With LDA, we obtain for CGe10SiSn4 in #1 a ΔH_mix relative to Sn2Ge5Si (Cm) and Sn2Ge5C (Cm) of 9.860 meV/atom.